r²SCAN predicts that TiTaO₄ in P2₁/c has a unit cell dimension a of 7.238 Å, a unit cell dimension b of 5.109 Å, a unit-cell parameter c of 7.411 Å, a ρ_calc of 7.221 g/cm³, an avg. NN distance rNN of 1.926 Å and a β angle of the conventional unit cell of 100.7 deg.
HSE06+D3 gives Ge₂H₆Cl₅SeTa in Cmc2₁ a volume of 21.6 Å3/atom.
EV93 gives ordered Cd₀.₂₅Hg₀.₂₅Zn₀.₅S in I4̄2m (+2% [001] uniaxial strain, lateral dimensions fixed) a calculated minimum direct band gap of 1.525 eV.
GGA-PBEsol gives ZnIrF₆ in R3̄ an E_form of -1.75 eV atom⁻¹.
PET-OMat-S (machine-learned potential) predicts that Mn4NiIn5 in P4/mmm has a single-crystal elastic constant C44 of 50.20 GPa, a polycrystalline Poisson's ratio ν (Hill average) of 0.271, a polycrystalline longitudinal sound velocity of 3.750 km/s, an aggregate shear-wave velocity VS of 2.103 km/s and a Debye temperature from elastic wave velocities of 270.4 K.
HSE06+D3(BJ) predicts that thallium(I) oxide (Tl₂O) in R3̄m has a calculated minimum direct band gap of 1.278 eV.
PET-OMat-S (machine-learned potential) gives K₂TeBrCl₅ in I4mm (+2.4% strain applied along the [100] axis) a volume of 33.3 Å3/atom.
GGA-PBEsol predicts that Ni₃AgIn₄ in Im3̄m (+2.25% shear, axes [001] and [110]) has a density of states within about 0.2 eV of the Fermi energy of 0.374 states/eV per atom, an energy difference ΔE with respect to the unstrained lattice of 1.188 meV atom⁻¹ and a shearing stress (τ) of 1.140 GPa.
rev-vdW-DF2 gives zirconium triselenide (ZrSe₃) in P2₁/m (+1.5% shear, axes [010] and [100]) (remark: doubtful: the gap is so narrow that the bands may be crossed or inverted) a calculated minimum direct band gap of 0.450 eV.
r²SCAN+D3(BJ) gives Y₄Bi₂Se₉ in P1̄ (same cell size and shape as Bi₂Sb₄Se₉) a directional harmonic mean hole mass ⟨1/mh*⟩⁻¹ of 0.992 m_0.
r²SCAN gives ordered Cd₀.₂Mg₀.₈S₀.₆Te₀.₄ in Imm2 a volume of 27.0 Å3/atom.
r²SCAN+D3(BJ) gives HfSn₃S₆Se₂ in P3m1 an E_form of -0.86 eV atom⁻¹.